- monoclinic ZrO2 (space group P21/c), Tc on Zr's site, charge +2, spin 1/2, about C1 symmetry, nucleus: Zr with 7 O at 2.04 to 2.27 Å, 3.44 Å from the atom with the most spin: r²SCAN on HSE06 geometries (remark: hardly checked against measurements for such a metal; the isotropic part is numerically unsure by about 3 MHz; the isotropic part lacks core polarization; in a test radical the isotropic part was over 25% off the all-electron value) a_iso(⁹¹Zr) -13.5 MHz